* 3-layer stack of α-In2Se3-type In2S3 (fourfold side down) in AbBcA BcCaB CaAbC stacking, sites lettered from the bottom, anions in capitals: r²SCAN+rVV10 (remark: not checked against measurements; rough, as the gap is nearly or fully closed) proportion of the conduction-band-edge state localised in layer 2 from the bottom 0.00 %, proportion of the conduction-band-edge state localised in layer 3 from the bottom 100 %